Calculated properties

Compound	System	Theory	Remark	Result
amorphous HfO$_2$ with 6.7 OH/nm²	reaction [C2F3O2]* + HfCl4 → Cl* + [C2F3O2]HfCl3* at a full inhibitor layer of CF3COOH (bound by CF3COOH + OH* → C2O2F3* + H2O; 4.2 per nm²), less one molecule per cell,, 1.19 nm² of surface per supercell	rev-vdW-DF2//r²SCAN+rVV10	not checked against measurements; an unconfirmed saddle; one patch of a glass that a learned potential made	transition-state energy (relative to the separated reactants) 0.19 eV; activation barrier (from the adsorbed state) 0.72 eV
bare Cu(111)	reaction Ta(NMe2)5 → Ta(NMe2)4* + NMe2* (Ta(NMe2)5 = pentakis(dimethylamido)tantalum) at a full inhibitor layer of acetylacetone (enol) (bound by Hacac → C5H7O2* + ½ H2; 2.7 per nm²), less one molecule per cell,, 1.48 nm² cell	r²SCAN+rVV10	an unconfirmed saddle; the inhibitors move aside, over an unknown barrier	reacting Ta-N distance at the transition state 3.01 Å; reacting Ta-Cu distance at the transition state 3.06 Å; reacting N-Cu distance at the transition state 2.00 Å
V_O with added F near the a-SiO$_2$/a-InGaZnO$_4$ interface (model 2)	a-InGaZnO$_4$ side of interface 1, d = 2.3 Å	r²SCAN	one site in one model; the defect moves or rebonds away from this site; an unsure charge correction; a lower structure may be missing; not checked against measurements	passivation reaction energy (negative if exothermic) exchanging atoms with F2 molecules (Fermi level at mid-gap of amorphous InGaZnO4) -2.53 eV; passivation reaction energy (negative if exothermic) from HF, releasing 1/2 H2 (Fermi level at mid-gap of amorphous InGaZnO4) 0.29 eV
reaction Ni(CO)4* → Ni(CO)3* + CO* on Al/Ni-terminated NiAl(110) precovered with 4.3 CO per nm²	slab area 0.94 × 10⁻¹⁴ cm² per cell	rev-vdW-DF2	this method missed its lab check on clean surfaces' barriers; any barrier to entering the layer is left out	energy of the transition state relative to the gas-phase reactant -0.31 eV